Computed values

When MnSbF8 (C2, #5) (double counting: following, kelvin: 600) is calculated with PBEsol+DMFT at 600 K, the magnetic-ion contribution to the states at the poorer edge of the DMFT gap (0 if there is no gap or a wide band sets it) is 54 %.